DFT results

Q: What does r2SCAN+rVV10 shifted to the HSE06 gap give for AsHK2Sn (P2_1/m)?
A: The refractive index at 589 nm at 46° to the c axis is 2.36, the index of refraction at 33° to the a-axis for a wavelength of 589 nm is 2.80 and the nb(589 nm) is 3.48.

Task: estimate the r2SCAN shifted to the HSE06 gap result for CsGa3 (I-4m2).
Answer: refractive index at 589 nm (E ⊥ c) 3.85 and refractive index at 589 nm for light polarized along c 5.45